crystal, case, method, remark, result
bare Cu(111) surface, "reaction [C8H18O3P]* + Ru(tmm)(CO)3 → [C8H18O3P]Ru(tmm)(CO)2* + CO (Ru(tmm)(CO)3 = tricarbonyl(trimethylenemethane)ruthenium) at a full inhibitor layer of octylphosphonic acid (bound by OctPO3H2 → PC8H18O3* + ½ H2; 5.4 per nm²), 1.48 nm² cell", r2SCAN+rVV10, "not checked against measurements; an inhibitor lifts off the surface, over an unknown barrier; from a constrained structure, not a true saddle", energy of the transition state with respect to the separated reactants 6.20 eV; activation energy from the adsorbed state 6.53 eV
amorphous HfO2 with 6.7 OH per nm², "reaction HfCl4 → HfCl3* + Cl* at a full inhibitor layer of benzoic acid (bound by PhCOOH + OH* → C7H5O2* + H2O; 5.0 per nm²), less one molecule per cell,, 1.19 nm² cell", HSE06-D3(BJ)//r2SCAN+rVV10, not checked against measurements; one patch of a glass that a learned potential made; the top may be a constrained point on the way into the layer, "energy of the transition state with respect to the separated reactants 0.15 eV; ΔETS, inhibited minus uninhibited surface, each at its best site 2.51 eV"
bare Ru(0001) surface, "reaction [C4H7O]* + HfCp2Me2 → Me* + [C4H7O]Hf(C5H5)2Me* (HfCp2Me2 = bis(cyclopentadienyl)dimethylhafnium) at a full inhibitor layer of butanal (bound by butanal → C4H7O* + ½ H2; 3.8 per nm²), 1.57 nm² cell", optB88-vdW//r2SCAN+rVV10, not checked against measurements, "energy of the transition state with respect to the separated reactants 0.10 eV; activation energy from the adsorbed state 0.96 eV; reaction energy to the adsorbed products, relative to the separated reactants -0.98 eV"
a-SiO2 slab with 4.1 surface OH per nm², "reaction [C2H3O2]* + CoCp(CO)2 → [C2H3O2]Co(C5H5)(CO)* + CO (CoCp(CO)2 = dicarbonyl(cyclopentadienyl)cobalt) at a full inhibitor layer of acetic acid (bound by AcOH + OH* → C2H3O2* + H2O; 3.4 per nm²), less one molecule per cell,, 1.45 nm² cell", HSE06-D3(BJ)//r2SCAN+rVV10, not checked against measurements; an unconfirmed saddle; its electronic state is in doubt; one patch of a glass that a learned potential made; the slab has a lower form, energy of the transition state with respect to the separated reactants 1.02 eV; activation energy from the adsorbed state 1.69 eV
bare W(110), "reaction [C2H3O2]* + WF6 → F* + [C2H3O2]WF5* at a full inhibitor layer of acetic acid (bound by AcOH → C2H3O2* + ½ H2; 7.4 per nm²), 1.48 nm² cell", rev-vdW-DF2//r2SCAN+rVV10, not checked against measurements; a higher saddle may lie on the way; its electronic state is in doubt, energy of the transition state with respect to the separated reactants 2.60 eV
pristine (100) surface of TiN, "reaction Ru(chd)(CO)3 → C9H7O3Ru* + H* (by C-H scission, on the surface's metal atoms; Ru(chd)(CO)3 = tricarbonyl(1,3-cyclohexadiene)ruthenium) at a full inhibitor layer of aniline (bound by aniline → C6H6N* + ½ H2; 4.5 per nm²), less one molecule per cell,, 1.78 nm² cell", optB88-vdW//r2SCAN+rVV10, "not checked against measurements; from a constrained structure, not a true saddle", "energy of the transition state with respect to the separated reactants 1.61 eV; activation energy from the adsorbed state 2.37 eV; ΔETS, inhibited minus uninhibited surface, each at its best site 1.77 eV"
a-Al2O3 slab with 7.2 surface OH per nm², "reaction Mo(CO)6 → Mo(CO)5* + CO at a full inhibitor layer of trimethoxy(phenyl)silane (bound by SiPh(OMe)3 + H* → SiC8H11O2* + CH4O; 1.8 per nm²), 1.11 nm² cell", r2SCAN+rVV10, not checked against measurements; one patch of a glass that a learned potential made; the slab has a lower form, "energy of the transition state with respect to the separated reactants 1.21 eV; activation energy from the adsorbed state 1.82 eV; reaction energy to the adsorbed products, relative to the separated reactants 1.18 eV; overall reaction energy, separated reactants to separated products 0.78 eV"
bare Co(0001) surface, "reaction Hf(NMe2)4 → Hf(NMe2)3* + NMe2* (Hf(NMe2)4 = tetrakis(dimethylamido)hafnium) at a full inhibitor layer of butylphosphonic acid (bound by BuPO3H2 → PC4H10O3* + ½ H2; 5.4 per nm²), less one molecule per cell,, 1.47 nm² cell", optB88-vdW//r2SCAN+rVV10, "not checked against measurements; a structure isn't fully relaxed; from a constrained structure, not a true saddle; the inhibitors move aside, over an unknown barrier", energy of the transition state with respect to the separated reactants 4.48 eV; activation energy from the adsorbed state 5.44 eV